1. C31H19N3 (Cc), -0.5% biaxial strain in the (001) plane: HSE06+D3(BJ) calculated band gap 3.15 eV
2. Al3Pt4La2Si (#115): r2SCAN meta-GGA calculated band gap 0.00 eV
3. GaBNSb (Cmm2): mTASK calculated band gap 0.00 eV
4. SnAu2S2Se (#36): HSE06 hybrid DFT calculated band gap 2.13 eV
5. SrMg2Cu2 (I4/mmm): HISS calculated band gap 0.00 eV
6. osmium disulfide (OsS2) (#58), keeping the FeS2 lattice: PBE0 calculated band gap 1.77 eV [measured: unstrained OsS2 (pyrite, Pa-3): optical gap 2.0 eV (polycrystal)]
7. SnAg2Ni5 (#139), keeping the Ni5Cu2Sn lattice: HSE06 hybrid DFT calculated band gap 0.00 eV
8. Fe4BaO7 (#176): HSE12s (remark: not the ground state) calculated band gap 3.58 eV
9. C6H14N2Te10 (#2): AK13 calculated band gap 0.99 eV
10. Ge2H6O2S (#63): evGW0@r2SCAN calculated band gap 5.62 eV
11. Al4CuPt2 (#166): HSE06 hybrid DFT calculated band gap 0.00 eV
12. PdCoFe2 (#187), keeping the Fe2CoNi lattice: DFT (PBEsol) calculated band gap 0.00 eV